Computed values

According to r2SCAN, orthorhombic AlNiLi (Fdd2) has a density of 4.27 g/cm³, an energy above competing phases of 202 meV/atom, a cohesive energy of 3.52 eV/atom and a states at Fermi level of 0.35 per eV per atom.
According to r2SCAN+rVV10, BaAl2Te4 (Ama2) has a formation energy of -1.04 eV/atom.
According to PBE, Cs4TlIBr4 (I4/m) has a volume of 49.7 Å³/atom.
According to r2SCAN+rVV10, monoclinic BiNaKAs (P21/c) has a formation energy of -0.45 eV/atom.
According to r2SCAN+U, Rb2CrF4 (Cmce) has a volume of 18.0 Å³/atom.
At the r2SCAN+U linear response, Monte Carlo level, LiMnPd2O4 (Cccm) (transition: Néel) shows a Néel temperature by linear response of 44 K.
At the r2SCAN level, YbIr2 (Fd-3m) shows a net magnetic moment of 0.00 μB/atom.
At the r2SCAN+rVV10 level, Bi2ZnO6 (P42/mnm) shows a shear modulus of 59 GPa and a Young's modulus of 156 GPa.